Computed values

As4Ca3P2Sr3 (P-62m) | r2SCAN and r2SCAN+rVV10 | highest linear electro-optical (Pockels) coefficient 0.31 pm/V | largest EO figure of merit n³r 4.65 pm/V | max. EO figure of merit n³r/εr (εr parallel to the field) 0.48 pm/V
Mo2S6W (P3m1) | r2SCAN and r2SCAN+rVV10 | highest linear electro-optical (Pockels) coefficient 0.16 pm/V | largest EO figure of merit n³r 7.76 pm/V | max. EO figure of merit n³r/εr (εr parallel to the field) 0.66 pm/V
AgAlP2S6 (C2) | r2SCAN and r2SCAN+rVV10 | highest linear electro-optical (Pockels) coefficient 1.74 pm/V | largest EO figure of merit n³r 32.1 pm/V | max. EO figure of merit n³r/εr (εr parallel to the field) 2.69 pm/V
C7H3N2NaO6 (P3_121) | r2SCAN and r2SCAN+rVV10 | highest linear electro-optical (Pockels) coefficient 1.24 pm/V | largest EO figure of merit n³r 5.74 pm/V | max. EO figure of merit n³r/εr (εr parallel to the field) 1.43 pm/V
In2O6Zn3 (R3m) | DFT (r2SCAN) | highest linear electro-optical (Pockels) coefficient 7.04 pm/V | largest EO figure of merit n³r 65.1 pm/V | max. EO figure of merit n³r/εr (εr parallel to the field) 3.50 pm/V
F14Mg3Sr4 (P-62m) | DFT (r2SCAN) | highest linear electro-optical (Pockels) coefficient 0.53 pm/V | largest EO figure of merit n³r 1.69 pm/V | max. EO figure of merit n³r/εr (εr parallel to the field) 0.15 pm/V
Lu5O12Y3 (I2_12_12_1) | DFT (r2SCAN) | highest linear electro-optical (Pockels) coefficient 0.14 pm/V | largest EO figure of merit n³r 1.08 pm/V | max. EO figure of merit n³r/εr (εr parallel to the field) 0.08 pm/V
Ge2HfO7Sr (C2) | DFT (r2SCAN) | highest linear electro-optical (Pockels) coefficient 2.87 pm/V | largest EO figure of merit n³r 17.5 pm/V | max. EO figure of merit n³r/εr (εr parallel to the field) 1.47 pm/V